[r²SCAN+rVV10] otherwise passivated Si(001)-(2×1):Cl surface, reaction SiCl4(g) → SiCl3* + Cl* (dissociative adsorption) at the two atoms of one dimer (bare Si and bare Si), 2.36 nm² cell: change in the cell's outward dipole (at the transition state, from the surface before the step) = 0.16 e Å, Hirshfeld charge of the reacting Cl atom (at the transition state) = 0.05 e, change in the cell's outward dipole (with the products adsorbed, from the surface before the step) = -0.05 e Å